Relaxed structures from a DFT study of SiCl4 adsorbed on Ni/Si-terminated NiSi(111) precovered with 2.6 PF3 per nm²

They can include metastable forms and reference structures, such as a clean host or a free molecule. Learned potentials proposed many of the starting structures, and made any amorphous part.

A slab (Cl4F9Ni42P3Si49), relaxed in rev-vdW-DF2 with the first 51 atoms held:
107
Lattice="12.2077 0 0 -3.6401 9.4845 0 0 0 27.5" pbc="T T F"
Si 10.925 0.632 6
Si 5.643 3.794 6
Si 0.36 6.955 6
Ni 10.224 2.833 6.214
Ni 4.942 5.995 6.214
Ni -0.341 9.156 6.214
Si 5.426 0.475 6.349
Si 0.144 3.637 6.349
Si 7.069 6.798 6.349
Si 1.746 1.488 6.425
Si 8.671 4.65 6.425
Si 3.389 7.811 6.425
Ni 3.874 2.291 6.56
Ni -1.409 5.453 6.56
Ni 5.516 8.614 6.56
Si 8.455 1.331 6.774
Si 3.172 4.492 6.774
Si -2.11 7.654 6.774
Ni 6.365 2.25 7.511
Ni 1.083 5.412 7.511
Ni 8.008 8.573 7.511
Ni -0.119 1.743 7.78
Ni 6.806 4.905 7.78
Ni 1.523 8.066 7.78
Si 9.998 2.662 8.517
Si 4.716 5.824 8.517
Si -0.567 8.985 8.517
Ni 2.372 1.702 8.731
Ni 9.297 4.863 8.731
Ni 4.015 8.025 8.731
Si 6.102 0.357 8.942
Si 4.499 2.505 8.866
Si 0.82 3.518 8.942
Si -0.783 5.667 8.866
Si 7.745 6.68 8.942
Si 6.142 8.828 8.866
Ni 8.229 1.16 9.077
Ni 2.947 4.321 9.077
Ni -2.336 7.483 9.077
Si 0.603 0.2 9.291
Si 7.528 3.361 9.291
Si 2.246 6.522 9.291
Ni 10.721 1.119 10.028
Ni 5.438 4.28 10.028
Ni 0.156 7.441 10.028
Ni 4.236 0.612 10.296
Ni -1.046 3.773 10.296
Ni 5.879 6.934 10.296
Si 2.147 1.531 11.033
Si 9.072 4.692 11.033
Si 3.789 7.854 11.033
Ni 6.716 0.564 11.226
Ni 1.437 3.721 11.225
Ni 8.362 6.881 11.211
Si 8.864 1.375 11.386
Si 5.162 2.387 11.432
Si 3.581 4.539 11.395
Si -0.119 5.538 11.449
Si -1.702 7.692 11.389
Si 6.812 8.698 11.445
Ni 0.383 0 11.563
Ni 7.31 3.164 11.563
Ni 2.025 6.324 11.567
Si -0.32 2.22 11.859
Si 6.603 5.383 11.858
Si 1.321 8.542 11.859
Ni 9.795 3.161 12.576
Ni 4.511 6.326 12.586
Ni -0.787 9.477 12.575
Ni 3.264 2.655 12.805
Ni -2.022 5.81 12.793
Ni 4.914 8.962 12.787
Si 6.575 0.343 13.605
Ni 5.737 2.555 13.639
Si 1.254 3.515 13.608
Si 8.186 6.689 13.582
Ni 0.43 5.721 13.664
Ni 7.355 8.888 13.663
Si 0.913 0.084 13.907
Si 7.862 3.243 13.9
Si 2.563 6.389 13.906
Si 9.45 1.249 13.952
Si 4.18 4.416 13.974
Si -1.128 7.57 13.977
Si 4.175 1.051 14.159
Ni -0.543 1.96 14.2
Ni 6.399 5.114 14.198
Ni 1.104 8.269 14.21
Si -1.174 4.261 14.269
Si 5.767 7.412 14.269
P -0.62 2.038 16.311
P 6.527 5.177 16.304
P 1.148 8.302 16.317
Cl 3.527 2.662 17.025
F 7.649 6.074 16.964
F -0.224 0.735 17.11
F 10.227 2.333 17.064
F 0.284 3.063 17.106
F 6.847 3.835 17.072
F 1.454 6.954 17.079
F 2.209 9.215 17.051
F 5.315 5.646 17.206
F -0.123 8.726 17.156
Si 3.296 2.87 19.053
Cl 2.476 4.688 19.439
Cl 2.082 1.389 19.736
Cl 5.123 2.724 19.934

A slab (Cl4F9Ni42P3Si49), relaxed in rev-vdW-DF2 with the first 51 atoms held:
107
Lattice="12.2077 0 0 -3.6401 9.4845 0 0 0 27.5" pbc="T T F"
Si 10.925 0.632 6
Si 5.643 3.794 6
Si 0.36 6.955 6
Ni 10.224 2.833 6.214
Ni 4.942 5.995 6.214
Ni -0.341 9.156 6.214
Si 5.426 0.475 6.349
Si 0.144 3.637 6.349
Si 7.069 6.798 6.349
Si 1.746 1.488 6.425
Si 8.671 4.65 6.425
Si 3.389 7.811 6.425
Ni 3.874 2.291 6.56
Ni -1.409 5.453 6.56
Ni 5.516 8.614 6.56
Si 8.455 1.331 6.774
Si 3.172 4.492 6.774
Si -2.11 7.654 6.774
Ni 6.365 2.25 7.511
Ni 1.083 5.412 7.511
Ni 8.008 8.573 7.511
Ni -0.119 1.743 7.78
Ni 6.806 4.905 7.78
Ni 1.523 8.066 7.78
Si 9.998 2.662 8.517
Si 4.716 5.824 8.517
Si -0.567 8.985 8.517
Ni 2.372 1.702 8.731
Ni 9.297 4.863 8.731
Ni 4.015 8.025 8.731
Si 6.102 0.357 8.942
Si 4.499 2.505 8.866
Si 0.82 3.518 8.942
Si -0.783 5.667 8.866
Si 7.745 6.68 8.942
Si 6.142 8.828 8.866
Ni 8.229 1.16 9.077
Ni 2.947 4.321 9.077
Ni -2.336 7.483 9.077
Si 0.603 0.2 9.291
Si 7.528 3.361 9.291
Si 2.246 6.522 9.291
Ni 10.721 1.119 10.028
Ni 5.438 4.28 10.028
Ni 0.156 7.441 10.028
Ni 4.236 0.612 10.296
Ni -1.046 3.773 10.296
Ni 5.879 6.934 10.296
Si 2.147 1.531 11.033
Si 9.072 4.692 11.033
Si 3.789 7.854 11.033
Ni 6.719 0.56 11.224
Ni 1.437 3.72 11.211
Ni 8.359 6.887 11.226
Si 8.864 1.378 11.395
Si 5.164 2.376 11.449
Si 3.58 4.53 11.389
Si -0.113 5.537 11.445
Si -1.702 7.698 11.386
Si 6.804 8.71 11.431
Ni 0.385 0.002 11.563
Ni 7.308 3.163 11.567
Ni 2.025 6.322 11.563
Si -0.322 2.222 11.857
Si 6.604 5.38 11.859
Si 1.322 8.543 11.859
Ni 2.871 -0.001 12.576
Ni 9.793 3.164 12.585
Ni 4.496 6.316 12.575
Ni 3.26 2.649 12.793
Ni -2.011 5.801 12.787
Ni 4.907 8.978 12.805
Si 6.537 0.354 13.607
Si 1.261 3.527 13.582
Si 8.217 6.666 13.605
Ni 7.38 8.878 13.638
Ni 5.713 2.559 13.664
Ni 0.43 5.726 13.663
Si 0.938 0.08 13.9
Si 7.846 3.227 13.906
Si 2.555 6.406 13.906
Si 9.463 1.254 13.973
Si 4.154 4.409 13.976
Si -1.114 7.572 13.952
Ni -0.526 1.952 14.198
Ni 6.387 5.107 14.21
Si 5.818 7.373 14.158
Ni 1.1 8.283 14.201
Si 4.109 1.099 14.268
Si -1.158 4.25 14.269
P -0.396 2.015 16.303
P 6.428 5.139 16.317
P 1.028 8.363 16.311
F 0.725 2.913 16.962
Cl 5.181 8.98 17.025
F -0.075 0.673 17.072
F 6.732 3.791 17.079
F 7.487 6.052 17.054
F 1.424 7.059 17.11
F -0.33 8.659 17.067
F 1.935 9.386 17.103
F 10.599 2.483 17.207
F 5.155 5.563 17.154
Si 4.95 9.189 19.053
Cl 7.782 1.528 19.438
Cl 3.727 7.716 19.735
Cl 6.775 9.031 19.935

A slab (Cl4F9Ni42P3Si49), relaxed in rev-vdW-DF2 with the first 51 atoms held:
107
Lattice="12.2077 0 0 -3.6401 9.4845 0 0 0 27.5" pbc="T T F"
Si 10.925 0.632 6
Si 5.643 3.794 6
Si 0.36 6.955 6
Ni 10.224 2.833 6.214
Ni 4.942 5.995 6.214
Ni -0.341 9.156 6.214
Si 5.426 0.475 6.349
Si 0.144 3.637 6.349
Si 7.069 6.798 6.349
Si 1.746 1.488 6.425
Si 8.671 4.65 6.425
Si 3.389 7.811 6.425
Ni 3.874 2.291 6.56
Ni -1.409 5.453 6.56
Ni 5.516 8.614 6.56
Si 8.455 1.331 6.774
Si 3.172 4.492 6.774
Si -2.11 7.654 6.774
Ni 6.365 2.25 7.511
Ni 1.083 5.412 7.511
Ni 8.008 8.573 7.511
Ni -0.119 1.743 7.78
Ni 6.806 4.905 7.78
Ni 1.523 8.066 7.78
Si 9.998 2.662 8.517
Si 4.716 5.824 8.517
Si -0.567 8.985 8.517
Ni 2.372 1.702 8.731
Ni 9.297 4.863 8.731
Ni 4.015 8.025 8.731
Si 6.102 0.357 8.942
Si 4.499 2.505 8.866
Si 0.82 3.518 8.942
Si -0.783 5.667 8.866
Si 7.745 6.68 8.942
Si 6.142 8.828 8.866
Ni 8.229 1.16 9.077
Ni 2.947 4.321 9.077
Ni -2.336 7.483 9.077
Si 0.603 0.2 9.291
Si 7.528 3.361 9.291
Si 2.246 6.522 9.291
Ni 10.721 1.119 10.028
Ni 5.438 4.28 10.028
Ni 0.156 7.441 10.028
Ni 4.236 0.612 10.296
Ni -1.046 3.773 10.296
Ni 5.879 6.934 10.296
Si 2.147 1.531 11.033
Si 9.072 4.692 11.033
Si 3.789 7.854 11.033
Ni 6.713 0.557 11.225
Ni 1.439 3.724 11.233
Ni 8.369 6.885 11.198
Si 8.858 1.362 11.387
Si 5.159 2.383 11.44
Si 3.587 4.54 11.407
Si -0.115 5.544 11.429
Si -1.7 7.696 11.384
Si 6.81 8.697 11.45
Ni 7.302 3.161 11.558
Ni 2.026 6.327 11.563
Ni -3.26 9.483 11.566
Si -0.315 2.22 11.864
Si 6.613 5.388 11.867
Si 1.315 8.54 11.857
Ni 9.789 3.15 12.565
Ni 4.511 6.329 12.571
Ni -0.784 9.479 12.582
Ni 3.278 2.659 12.808
Ni -2.013 5.804 12.786
Ni 4.907 8.952 12.8
Si 6.543 0.326 13.61
Si 1.291 3.503 13.623
Ni 0.453 5.709 13.639
Si 8.212 6.717 13.559
Ni 5.714 2.55 13.659
Ni 7.349 8.885 13.678
Si 0.913 0.087 13.902
Si 7.842 3.137 13.87
Si 2.58 6.391 13.914
Si 9.456 1.23 13.957
Si 4.223 4.429 14.019
Si -1.138 7.566 13.96
Si 4.138 1.068 14.225
Ni -0.54 1.957 14.22
Si -1.121 4.225 14.173
Ni 6.485 5.104 14.225
Si 5.773 7.369 14.247
Ni 1.082 8.259 14.196
P 7.147 5.099 16.233
P -0.577 2.028 16.329
P 0.909 8.284 16.298
F 8.687 4.81 16.504
F -0.323 8.969 17.021
F 0.053 0.825 17.133
F 10.249 2.092 17.096
F 0.142 3.205 17.097
F 0.826 6.899 17.051
F 6.57 4.027 17.238
F 7.056 6.375 17.161
F 2.055 8.948 17.16
Cl 3.368 2.886 17.347
Cl 3.904 6.143 17.732
Si 3.425 4.412 18.706
Cl 1.616 4.624 19.605
Cl 4.835 4.009 20.113
